DFT results

* rubidium gallium fluoride (Rb3GaF6) [Fm-3m, #225]: AFQMC on cohesion (against r2SCAN) auxiliary-field quantum Monte Carlo correction to the cohesive energy 0.01 eV per atom
* Ca2NI [R-3m, #166]: AFQMC on cohesion (against r2SCAN+rVV10) auxiliary-field quantum Monte Carlo correction to the cohesive energy -0.28 eV per atom
* sodium strontium phosphide (NaSrP) [F-43m, #216]: AFQMC on cohesion (against r2SCAN) auxiliary-field quantum Monte Carlo correction to the cohesive energy -0.04 eV per atom
* CuCdGaS3 [Cm]: AFQMC on cohesion (against r2SCAN) auxiliary-field quantum Monte Carlo correction to the cohesive energy 0.06 eV per atom
* zinc telluride: AFQMC on cohesion (against r2SCAN+rVV10) auxiliary-field quantum Monte Carlo correction to the cohesive energy -0.16 eV per atom
* mercury beryllium telluride (HgBeTe2) [I-42d, #122]: AFQMC on cohesion (against r2SCAN) auxiliary-field quantum Monte Carlo correction to the cohesive energy 0.03 eV per atom
* bismuth copper oxyselenide [P4/nmm, #129]: AFQMC on cohesion (against r2SCAN) auxiliary-field quantum Monte Carlo correction to the cohesive energy -0.03 eV per atom
* KGeP [P63mc, #186]: AFQMC on cohesion (against r2SCAN) auxiliary-field quantum Monte Carlo correction to the cohesive energy 0.06 eV per atom
* Sr2TeF2 [I4/mmm, #139]: AFQMC on cohesion (against r2SCAN+rVV10) auxiliary-field quantum Monte Carlo correction to the cohesive energy -0.18 eV per atom
* CaGe(BO3)2 [R-3]: AFQMC on cohesion (against r2SCAN) auxiliary-field quantum Monte Carlo correction to the cohesive energy -0.06 eV per atom
* ilmenite-type calcium stannate: AFQMC on cohesion (against r2SCAN) auxiliary-field quantum Monte Carlo correction to the cohesive energy -0.05 eV per atom
* SnO2 [I-42d]: AFQMC on cohesion (against r2SCAN) auxiliary-field quantum Monte Carlo correction to the cohesive energy 0.09 eV per atom
* GaMg2SbO6 [R3, #146]: AFQMC on cohesion (against r2SCAN) auxiliary-field quantum Monte Carlo correction to the cohesive energy -0.02 eV per atom
* SrCa2P2 [P-3m1]: AFQMC on cohesion (against r2SCAN) auxiliary-field quantum Monte Carlo correction to the cohesive energy -0.16 eV per atom
* Cs2NaTlF6 [Fm-3m]: AFQMC on cohesion (against r2SCAN) auxiliary-field quantum Monte Carlo correction to the cohesive energy 0.01 eV per atom
* BaSiN2 [Cmce, #64]: AFQMC on cohesion (against r2SCAN) auxiliary-field quantum Monte Carlo correction to the cohesive energy 0.00 eV per atom
* Mg2TeO5 [C2/c, #15]: AFQMC on cohesion (against r2SCAN) auxiliary-field quantum Monte Carlo correction to the cohesive energy -0.06 eV per atom
* Cu2GeTeS2 [Imm2, #44]: AFQMC on cohesion (against r2SCAN) auxiliary-field quantum Monte Carlo correction to the cohesive energy -0.01 eV per atom
* AlSiCN [Pmc21, #26]: AFQMC on cohesion (against r2SCAN) auxiliary-field quantum Monte Carlo correction to the cohesive energy 0.03 eV per atom
* SbSiSe [C2/m]: AFQMC on cohesion (against r2SCAN+rVV10) auxiliary-field quantum Monte Carlo correction to the cohesive energy -0.01 eV per atom
* Al5As2PSe3 [Pmm2, #25]: AFQMC on cohesion (against r2SCAN) auxiliary-field quantum Monte Carlo correction to the cohesive energy 0.07 eV per atom
* KCs2SbBr6 [Fm-3m, #225]: AFQMC on cohesion (against r2SCAN) auxiliary-field quantum Monte Carlo correction to the cohesive energy 0.09 eV per atom
* magnesium zinc oxide (Mg4ZnO5) [C2/m, #12]: AFQMC on cohesion (against r2SCAN) auxiliary-field quantum Monte Carlo correction to the cohesive energy -0.06 eV per atom
* silver platinum oxide (AgPtO2) [P2/m, #10]: AFQMC on cohesion (against r2SCAN) auxiliary-field quantum Monte Carlo correction to the cohesive energy -0.03 eV per atom
* potassium barium phosphide (KBaP) [P-62m, #189]: AFQMC on cohesion (against r2SCAN) auxiliary-field quantum Monte Carlo correction to the cohesive energy -0.06 eV per atom
* chalcopyrite magnesium silicon arsenide: AFQMC on cohesion (against r2SCAN+rVV10) auxiliary-field quantum Monte Carlo correction to the cohesive energy -0.14 eV per atom
* Ba2ZnP2O8 [C2/m, #12]: AFQMC on cohesion (against r2SCAN) auxiliary-field quantum Monte Carlo correction to the cohesive energy -0.05 eV per atom
* chalcopyrite SnBeN2: AFQMC on cohesion (against r2SCAN) auxiliary-field quantum Monte Carlo correction to the cohesive energy 0.04 eV per atom
* pseudocubic Si3P4 [P-43m, #215]: AFQMC on cohesion (against r2SCAN) auxiliary-field quantum Monte Carlo correction to the cohesive energy 0.09 eV per atom
* PbMg2Cl6 [P-31m]: AFQMC on cohesion (against r2SCAN) auxiliary-field quantum Monte Carlo correction to the cohesive energy 0.09 eV per atom
* Ga3AgAs2Se2 [P-4m2, #115]: AFQMC on cohesion (against r2SCAN) auxiliary-field quantum Monte Carlo correction to the cohesive energy 0.08 eV per atom
* lithium tetrafluoroborate [P3121, #152]: AFQMC on cohesion (against r2SCAN) auxiliary-field quantum Monte Carlo correction to the cohesive energy -0.02 eV per atom